Calculated properties

Formula	Case	Functional	Remark	ε(+1/0) − E_VBM at ΔV/V = -1.5% (hydrostatic) [eV]	ε(+1/0) − E_VBM at ΔV/V = +1.5% (hydrostatic) [eV]	Fermi level above EV at which the stable charge state changes between +1 and 0, with -2% biaxial strain in the (001) plane [eV]	Fermi level above EV at which the stable charge state changes between +1 and 0, with +2% biaxial strain in the (001) plane [eV]	Defect level E(+1/0) − Ev in the most stable orientation, uniaxially stressed along [100] to -1% strain [eV]	Defect level E(+1/0) − Ev in the most stable orientation, uniaxially stressed along [100] to +1% strain [eV]
α-aluminum(III) oxide	defect pair of a zinc dopant on an aluminum site and the hydrogen interstitial, in its lowest form at each charge	HSE06	the supercell may bias an open shell's anisotropy; not checked against measurements	0.525	0.590	0.434	0.497	0.532	0.545